Computed values

formula  symmetry  case  theory  result
delafossite AgAlO₂  R3̄m, #166  uniaxial strain ε = -1.2% along [0001]  PBEsol  energy relative to the unstrained cell 2.473 meV/atom; uniaxial stress, positive in tension -5.833 GPa
SnPb₃Se₂Te₂  C2/m, #12  -  PBE  energy of formation -0.45 eV/atom